Si on the As site (site 1 of 3) in trigonal B$_6$PAs$_3$Sb$_2$ (P3m1, trigonal) (1 out of 12) was studied in BEEF-vdW (remark: doubtful: it includes the strain energy of another functional's geometry), where its substitution energy equals 0.38 eV. The (100) face of tetragonal Pt$_2$CuZn intermetallic (I4/mmm, tetragonal) (thickness t = 9.9 Å) was studied in HSE06, where its theoretical band gap equals 0.00 eV. A freestanding sheet of monoclinic MoVTe$_4$ (molybdenum vanadium telluride) (Cm, monoclinic) (3 monolayers) was studied in r2SCAN+D3(BJ), where its density of states within about 0.2 eV of the Fermi level equals 0.456 states/eV per atom. The (001) face of tetragonal YNbSi (yttrium niobium silicide) (P4/nmm, tetragonal) (thickness t = 15.4 Å) was studied in r2SCAN+SOC, where its density of states within about 0.2 eV of the Fermi level equals 0.809 states/eV per atom. C on the N site (site 2 of 6) in trigonal HfTi$_7$Al$_2$N$_6$ (hafnium titanium aluminum nitride) (P3m1, trigonal) (doped with 4.17% carbon) was studied in r2SCAN, where its lattice constant a equals 3.008 Å, its lattice constant c equals 23.62 Å, its mean distance from the doped site to its 6 nearest neighbours equals 2.098 Å and its change in volume per atom equals 0.155 %. A neutral Sb-on-Ga antisite in GaAl2P2Sb (Imm2) (30-atom cell) was studied in r2SCAN, where its mean outward shift of the defect site's first shell of neighbours equals 0.251 Å and its largest shift of a host atom equals 0.421 Å. Within SevenNet-l3i5 (machine-learned potential), V8CrW3 (C2/m) is found to have a transverse speed of sound in a polycrystal of 2.353 km/s and an elastic Debye temperature of 329.8 K. Within HSE06, tetragonal Ti$_2$FeRh$_5$B$_2$ (titanium iron rhodium boride) (P4/mbm, tetragonal) is found to have a density of states within about 0.4 eV of the Fermi level of 0.271 states/eV per atom, a spin polarisation near the Fermi level of -31.57 % and a largest spin moment on one atom of 3.481 μB. Within LDA, a (311)-oriented L12 TiPd$_3$ surface (Pm-3m, cubic) (thickness t = 7.0 Å) is found to have a work function of 4.62 eV. Within vdW-DF3-opt2, tetragonal SrPdAgSi$_2$ (strontium palladium silver silicide) (I-4m2, tetragonal) (remark: doubtful: it includes the strain energy of another functional's geometry) is found to have an energy of formation of -0.52 eV per atom. Ti3Cu2 (I4/mmm) was studied in HSEsol, where its density of states within about 0.2 eV of the Fermi level equals 0.773 states/eV per atom. Within MACE-MPA-0 (machine-learned potential), the (010) face of monoclinic Au$_2$Ag$_7$Ga$_2$ intermetallic (C2/m, monoclinic) (thickness t = 8.0 Å) is found to have a surface energy of 0.84 J/m². monoclinic VFe$_5$C$_2$ (vanadium iron carbide) (P2$_1$, monoclinic) was studied in r2SCAN+rVV10 (remark: doubtful), where its net moment equals 1.35 μB per atom. The (100) surface of La5P4Sb (C2/m) (18.6 Å film) was studied in r2SCAN+SOC (remark: doubtful: it includes the strain energy of another functional's geometry), where its surface energy equals 1.42 J/m². Within SevenNet-0 (machine-learned potential), a neutral F interstitial defect in tetragonal Hf$_2$ZrTiO$_8$ (hafnium zirconium titanium oxide) (P-42m, tetragonal) (24-atom supercell, referenced to the pure elements) is found to have a defect formation energy of 0.20 eV. Pb on the Co site in C15 NbCo$_2$ (Fd-3m, cubic) (1 out of 16) was studied in r2SCAN-L, where its density of states within about 0.4 eV of the Fermi level equals 1.467 states/eV per atom. Within r2SCAN, neutral interstitial Al in cubic Sc$_6$Al$_2$CO (Fm-3m, cubic) (30-atom supercell, referenced to the pure elements) is found to have a defect formation energy of 3.71 eV. Within HSE06, a (110)-cut slab of lanthanum dititanate (La$_2$Ti$_2$O$_7$) (thickness ≈ 12 Å, indices referred to the ordered cell, Se substituted for the outermost O) is found to have a theoretical smallest direct gap of 3.929 eV. Within r2SCAN+rVV10, the (001) face of triclinic FeCo$_4$Ni$_7$ intermetallic (P-1, triclinic) (thickness t = 12.0 Å) is found to have a work function of 5.08 eV. A neutral Zr vacancy defect in tetragonal CaZr$_2$Pd$_9$ intermetallic (P4/mmm, tetragonal) (24-atom supercell, referenced to the pure elements) was studied in PBEsol, where its defect formation energy equals 5.50 eV. Within r2SCAN+D4, the (11-20) surface of InAuSb2 (P3m1) (6.4 Å film) (remark: doubtful: the gap is so narrow that the bands may be crossed or inverted) is found to have a theoretical band gap of 0.12 eV. The (100) face of tetragonal YbRu$_2$Si$_2$ (ytterbium ruthenium silicide) (I4/mmm, tetragonal) (thickness t = 8.3 Å) was studied in PET-OMat-S (machine-learned potential), where its surface energy equals 2.21 J/m². F on the N site (site 1 of 2) in gamma-Nb$_4$N$_3$ (I4/mmm, tetragonal) (1 out of 15) was studied in r2SCAN, where its density of states within about 0.4 eV of the Fermi level equals 0.391 states/eV per atom. Within PET-OMat-S (machine-learned potential), a neutral H interstitial in In4NP2As (Pmm2) (32-atom cell, from the pure elements) is found to have a defect formation energy of -0.04 eV.